At the r2SCAN level, YAlN₂ (R3m, no. 160) (remark: doubtful: it includes the strain energy of another functional's geometry) shows a formation energy per atom of -1.40 eV atom⁻¹.
At the PBE level, Ge₂ZrTiO₆ (I4mm, no. 107) shows a formation energy per atom of -2.23 eV atom⁻¹.
According to WC, ZnCd₄HgS₆ (Pm, no. 6) (remark: doubtful: it includes the strain energy of another functional's geometry) has a formation energy per atom of -0.58 eV atom⁻¹.
At the r2SCAN level, In₃GaTe₄ (I-42m, no. 121) shows a formation energy per atom of -0.37 eV atom⁻¹.
According to PBE, Pb₂SnSeTe₂ (Imm2, no. 44) (remark: doubtful: it includes the strain energy of another functional's geometry) has a formation energy per atom of -0.40 eV atom⁻¹.
At the vdW-DF-C09 level, BaZrAl₄Si₄ (P2/m, no. 10) shows a formation energy per atom of -0.24 eV atom⁻¹.
At the r2SCAN level, In4ScAlAs5N (P3m1) shows a formation energy per atom of -0.43 eV atom⁻¹.
According to revPBE, PdAuSn₈ (C222, no. 21) (remark: doubtful: it includes the strain energy of another functional's geometry) has a formation energy per atom of -0.11 eV atom⁻¹.